formula  symmetry  system  functional  result
S₄Sn₃Sr  Pm  -  DD-RSH-CAM with spin-orbit coupling  computed bandgap 0.99 eV
chalcopyrite CuAlS2  I-42d  (110) surface  r²SCAN  specific surface energy 0.64 J/m²
PSb₃Si₂Zn₂  C2  -  r²SCAN  modulus of rigidity (G) 39 GPa; modulus of elasticity 98 GPa
GeRb₃Se₃  C2/c  -  r²SCAN+rVV10  magnetic moment per atom 0.00 μB/atom